{"formula": "cubic ZnCuBe4", "sg": "F-43m", "xc": "PBEsol", "electronic density of states near the Fermi level (within about 0.2 eV) [states/eV per atom]": 0.153}
{"formula": "ZrTiN2", "sg": "R-3m", "xc": "PBEsol", "electronic density of states near the Fermi level (within about 0.2 eV) [states/eV per atom]": 0.387}
{"formula": "tetragonal WBaSb2", "sg": "I4/mmm", "case": "in the unit cell of BaCrSb2", "xc": "PBE", "remark": "doubtful", "electronic density of states near the Fermi level (within about 0.2 eV) [states/eV per atom]": 0.435}
{"formula": "tetragonal YBaAs", "sg": "I4/mmm", "xc": "PBEsol", "electronic density of states near the Fermi level (within about 0.2 eV) [states/eV per atom]": 1.039}
{"formula": "hexagonal Mn2In2N3Cl3", "sg": "P-6m2", "case": "in the unit cell of Y2Mn2N3Cl3", "xc": "PBE+U", "electronic density of states near the Fermi level (within about 0.2 eV) [states/eV per atom]": 0.224, "spin polarization P close to the Fermi level [%]": 70.68, "largest on-site spin moment [μB]": 4.444}
{"formula": "IrRh2Sn", "sg": "I4/mmm", "xc": "MS2", "electronic density of states near the Fermi level (within about 0.2 eV) [states/eV per atom]": 1.088, "Fermi velocity averaged over the Fermi surface [10⁵ m/s]": 2.349}
{"formula": "Sr2HfNbO6", "sg": "P4/mmm", "xc": "PBEsol", "electronic density of states near the Fermi level (within about 0.2 eV) [states/eV per atom]": 0.254}
{"formula": "hexagonal WNbSe4", "sg": "P-6m2", "case": "uniaxial [1-100] strain of -4.5%, laterally clamped", "xc": "r²SCAN+rVV10", "electronic density of states near the Fermi level (within about 0.2 eV) [states/eV per atom]": 0.443, "strain-induced change in total energy [meV per atom]": 25.33, "σ_uniaxial (tensile > 0) [GPa]": -8.641}
{"formula": "L12 Co3Nb", "xc": "PBEsol", "electronic density of states near the Fermi level (within about 0.2 eV) [states/eV per atom]": 0.989, "Fermi velocity averaged over the Fermi surface [10⁵ m/s]": 2.668}
{"formula": "InPbS", "sg": "R-3m", "xc": "LDA", "electronic density of states near the Fermi level (within about 0.2 eV) [states/eV per atom]": 0.576}
{"formula": "monoclinic PtTaS4", "sg": "P2/m", "case": "in the unit cell of TaPtSe4", "xc": "PBE+D3(BJ)", "electronic density of states near the Fermi level (within about 0.2 eV) [states/eV per atom]": 0.546}
{"formula": "monoclinic WSnTiSe6", "sg": "Cm", "xc": "r²SCAN+rVV10", "electronic density of states near the Fermi level (within about 0.2 eV) [states/eV per atom]": 0.416}